Calculated properties

At the optB88-vdW//rev-vdW-DF2 level, the reaction RuO(cymene)* → RuO* + cymene* on Ru(10-15) (cymene: p-cymene) (remark: the same calculation in rev-vdW-DF2 missed its lab check; a bond is so stretched that an adsorbate may be little more than its pieces; the path may not begin at the reactant's pose) shows a reaction barrier measured from the adsorbed reactant of 0.13 eV.
At the r²SCAN+rVV10//rev-vdW-DF2 level, the dissociation of adsorbed MoO$_{2}$F$_{2}$ into adsorbed MoOF$_{2}$ and O on Mo(321) (remark: the same calculation in rev-vdW-DF2 missed its lab check; it probably has a faster way to split) shows a reaction barrier measured from the adsorbed reactant of 0.42 eV and a saddle-point energy with respect to the gaseous reactant of -5.45 eV.
At the RPBE//rev-vdW-DF2 level, the dissociation of adsorbed SiH$_{3}$Cl into adsorbed SiH$_{2}$Cl and H on Cu(111) (remark: the reactant is unbound in this method, so this means little) shows a reaction barrier measured from the adsorbed reactant of 0.03 eV.
At the RPBE//rev-vdW-DF2 level, the dissociation of adsorbed Ir(CH$_{2}$CHCH$_{2}$) into adsorbed Ir(CH$_{2}$CCH$_{2}$) and H on Ir(211) shows a reaction barrier measured from the adsorbed reactant of 0.87 eV.